{"formula": "AlB2-type titanium diboride", "sg": "P6/mmm", "case": "neutral B monovacancy (V_B), boron-rich, 24 atoms/cell", "xc": "PET-MAD-S 1.6 (machine-learned potential)", "formation energy [eV]": 2.9}
{"formula": "TiSnSe4", "sg": "P-3m1", "case": "neutral antisite Ti on the Sn sublattice (Ti_Sn), 24-atom supercell, elemental reference states", "xc": "SevenNet-l3i5 (machine-learned potential)", "remark": "doubtful: it includes the strain energy of another functional's geometry", "formation energy [eV]": -2.7}
{"formula": "TaNbO5", "sg": "Pmc21", "case": "neutral antisite Ta on the Nb sublattice (Ta_Nb), 28-atom supercell, elemental reference states", "xc": "PW91", "remark": "doubtful: it includes the strain energy of another functional's geometry", "formation energy [eV]": -0.6}
{"formula": "La2PbSnO6", "sg": "R-3", "case": "neutral O monovacancy (V_O), 30-atom supercell, elemental reference states", "xc": "PBE", "formation energy [eV]": 4.1}
{"formula": "TiSn3S7Se", "case": "neutral Sn monovacancy (V_Sn) (next to 5 S and 1 Se) in a sheet, 36-atom supercell, elemental reference states", "xc": "PBE", "formation energy [eV]": 2.8}
{"formula": "chalcopyrite MgSiN2", "sg": "I-42d", "case": "neutral N vacancy, 32-atom cell, from the pure elements", "xc": "PBEsol", "remark": "doubtful", "formation energy [eV]": 5.3}
{"formula": "trigonal Te", "sg": "P3221", "case": "neutral Te vacancy, under +1% of biaxial strain in the (0001) plane, 27-atom cell, from the pure elements", "xc": "LDA", "remark": "doubtful: it includes the strain energy of another functional's geometry", "formation energy [eV]": 1.4, "experiment": "Te (P3121): vacancy formation energy 0.8 eV (single crystal, approximate, from quenched-in acceptor concentration attributed to vacancies, quenching)"}
{"formula": "Ti2SSe3", "sg": "P3m1", "case": "neutral Se monovacancy (V_Se) (site 2 of 3), 24-atom supercell, elemental reference states", "xc": "MACE-MPA-0 (machine-learned potential)", "remark": "doubtful: it includes the strain energy of another functional's geometry", "formation energy [eV]": 2.0}
{"formula": "zinc-blende boron phosphide", "sg": "F-43m", "case": "neutral P monovacancy (V_P), phosphorus-rich, 54 atoms/cell", "xc": "rSCAN", "remark": "doubtful: it includes the strain energy of another functional's geometry", "formation energy [eV]": 5.8}
{"formula": "HfZrNb2O8", "sg": "P422", "case": "neutral Nb vacancy, 24-atom cell, from the pure elements", "xc": "AM05", "remark": "doubtful: it includes the strain energy of another functional's geometry", "formation energy [eV]": 2.6}
{"formula": "In4AlAs5", "sg": "Cm", "case": "neutral antisite As on the In sublattice (As_In) (site 3 of 4), 30-atom supercell, elemental reference states", "xc": "PET-OMat-S (machine-learned potential)", "formation energy [eV]": 1.4}
{"formula": "rock-salt scandium nitride", "sg": "Fm-3m", "case": "neutral N monovacancy (V_N), scandium-rich, 54 atoms/cell", "xc": "PBEsol", "formation energy [eV]": -0.8}